Simulation summary

AlN, point defect Mn_Al, charge +2, spin 1, about C3v symmetry, nucleus: Al with 4 N at 1.87 to 1.97 Å, 3.12 Å from the atom with the most spin, mean of 3 alike / r2SCAN on HSE06 geometries / ²⁷Al quadrupolar coupling constant 7.95 MHz / N↑ − N↓ in the atom's Voronoi cell 0.007 electrons
sapphire (Al2O3), (O_i + Ga_Al) complex, charge -1, spin 1/2, about C1 symmetry, nucleus: Al with 6 O at 1.83 to 2.05 Å, 1.85 Å from the atom with the most spin / DD-PBE0 on HSE06 geometries (remark: this charge is never the stable one) / ²⁷Al quadrupolar coupling constant -7.60 MHz / N↑ − N↓ in the atom's Voronoi cell -0.005 electrons